Calculated properties

## Fe9Co7 in Pm-3m
DFT-PBEsol results
surface energy γ of the lowest-energy face in its most stable termination: 2.67 J m⁻²
work function Φ for the most stable facet and termination: 5.00 eV

## Lu2Ni2GaGe3 in Amm2
DFT (r2SCAN) results
surface energy γ of the lowest-energy face in its most stable termination: 0.82 J m⁻²
work function Φ for the most stable facet and termination: 3.97 eV

## Ni5S8 in F-43m
r2SCAN+rVV10 results
surface energy γ of the lowest-energy face in its most stable termination: 0.63 J m⁻²

## La2Rh2In in P4/mbm
r2SCAN+rVV10 results
surface energy γ of the lowest-energy face in its most stable termination: 0.74 J m⁻²
work function Φ for the most stable facet and termination: 2.90 eV

## Li2Sr2Nb3O10 in I4/mmm
r2SCAN+rVV10 results
surface energy γ of the lowest-energy face in its most stable termination: 0.78 J m⁻²

## rock-salt LaTe in Fm-3m
DFT (LDA) results
surface energy γ of the lowest-energy face in its most stable termination: 0.55 J m⁻²
work function Φ for the most stable facet and termination: 3.15 eV

## Zr5N6 in C2/m
r2SCAN+rVV10 results
surface energy γ of the lowest-energy face in its most stable termination: 1.54 J m⁻²
work function Φ for the most stable facet and termination: 2.65 eV

## Ba2PdCu in R3m
DFT (r2SCAN) results
surface energy γ of the lowest-energy face in its most stable termination: 0.40 J m⁻²
work function Φ for the most stable facet and termination: 2.21 eV

## Mn3Co4Ga in R-3m
DFT (r2SCAN) results
surface energy γ of the lowest-energy face in its most stable termination: 1.68 J m⁻²
work function Φ for the most stable facet and termination: 4.68 eV

## ScFeGe in P-62m
DFT (r2SCAN) results
surface energy γ of the lowest-energy face in its most stable termination: 1.52 J m⁻²
work function Φ for the most stable facet and termination: 3.37 eV

## B1 YS
r2SCAN+rVV10 results
surface energy γ of the lowest-energy face in its most stable termination: 0.81 J m⁻²
work function Φ for the most stable facet and termination: 2.42 eV

## rocksalt ZrC
DFT (r2SCAN) results
surface energy γ of the lowest-energy face in its most stable termination: 1.71 J m⁻²
work function Φ for the most stable facet and termination: 4.04 eV